Simulation summary

According to B3LYP-D4/C-PCM, the second transition state in the aqueous cleavage of the Si-N bond of SiF3-NHSiH3 (a cluster model of silicon nitride) by H3PO4 (4 further explicit waters, etchant at 1 mol/L, associative path; at this point: H transfer) has a r(Si–N_leaving) of 1.791 Å and an absolute value of the imaginary frequency of 982 cm-1.
At the B3LYP-D4/C-PCM level, the fifth transition state in the aqueous cleavage of the Si-N bond of Si(NH2)F2-N(SiH3)2 (a cluster model of silicon nitride) by HO2⁻ (keeping its O-O bond) (3 further explicit waters, etchant at 1 mol/L, associative path; at this point: H transfer) shows a r(Si–N_leaving) of 1.950 Å and an absolute value of the imaginary frequency of 546 cm-1.
At the B3LYP-D4/C-PCM level, transition state 3 in the aqueous-phase Si–N scission of the SiBN model cluster SiF$_{3}$-NHBH$_{2}$ by H$_{3}$PO$_{4}$ (3 further explicit waters, etchant at 1 mol/L, associative path; at this point: Si-N breaks) shows a r(Si–N_leaving) of 2.336 Å and an absolute value of the imaginary frequency of 187 cm-1.
At the B3LYP-D4/C-PCM level, TS4 for the aqueous cleavage of the Si-N bond in the SiF$_{3}$-NHSiH$_{3}$ cluster model of silicon nitride by H$_{3}$PO$_{4}$ (6 further explicit waters, etchant at 1 mol/L, associative path; at this point: H transfer) shows a r(Si–N_leaving) of 1.964 Å and an absolute value of the imaginary frequency of 551 cm-1.
According to B3LYP-D4/C-PCM, IM2 in aqueous F⁻ attack cleaving the Si–N bond of the silicon nitride model cluster SiF$_{3}$–NHSiH$_{3}$ (4 further explicit waters, etchant at 1 mol/L, associative path; at this point: adduct) has a r(Si–N_leaving) of 1.817 Å, a new Si–O bond length of 1.939 Å and a bond angle between the newly attached and departing groups of 90 deg.
At the B3LYP-D4/C-PCM level, the first intermediate in the aqueous cleavage of the Si-N bond of Si(NH2)2(OH)-N(SiH3)2 (a cluster model of silicon nitride) by HO2⁻ (keeping its O-O bond) (3 further explicit waters, etchant at 1 mol/L, associative path; at this point: adduct) shows a r(Si–N_leaving) of 1.766 Å.
At the B3LYP-D4/C-PCM level, the first intermediate in the aqueous cleavage of the Si-N bond of Si(NH2)2(OH)-NH2 (a cluster model of silicon nitride) by HO2⁻ (keeping its O-O bond) (3 further explicit waters, etchant at 1 mol/L, associative path; at this point: adduct) shows a r(Si–N_leaving) of 1.769 Å.
According to B3LYP-D4/C-PCM, the fourth transition state in the aqueous cleavage of the Si-N bond of Si(NHSiH3)(NH2)2-NHSiH3 (a cluster model of silicon nitride) by HF2⁻ with NH4⁺ (3 further explicit waters, etchant at 1 mol/L, its parts already together, associative path; at this point: H transfer) has a r(Si–N_leaving) of 1.891 Å and an absolute value of the imaginary frequency of 701 cm-1.
According to B3LYP-D4/C-PCM, the first intermediate of Si-N bond cleavage by H$_{2}$PO$_{4}$⁻ in the silicon nitride cluster model Si(NH$_{2}$)$_{2}$F-N(SiH$_{3}$)$_{2}$ in aqueous solution (3 further explicit waters, etchant at 1 mol/L, associative path; at this point: adduct) has a r(Si–N_leaving) of 1.747 Å, a new Si–O bond length of 1.764 Å and a bond angle between the newly attached and departing groups of 91 deg.
According to B3LYP-D4/C-PCM, the first intermediate in the aqueous cleavage of the Si-N bond of Si(CH3)2(NH2)-NHSiH3 (a cluster model of SiCN) by HF with H3PO4 (3 further explicit waters, etchant at 1 mol/L, its parts already together, associative path; at this point: adduct) has a r(Si–N_leaving) of 1.766 Å, a new Si–F bond length of 1.785 Å and a bond angle between the newly attached and departing groups of 90 deg.